DFT results

Compound; Case; Functional; Bader charge of the reacting Mo atom at the transition state [e]; Bader charge of the reacting Ta atom at the transition state [e]; Bader charge of the reacting Cl atom at the transition state [e]
Mo (110), bare; "reaction TaCl5 → TaCl4* + Cl* at a full inhibitor layer of (dimethylamino)trimethylsilane (bound by SiMe3(NMe2) → SiC5H14N* + ½ H2; 2.0 per nm²), less one molecule per cell,, 1.54 nm² cell"; r2SCAN+rVV10; 0.07; 1.65; -0.67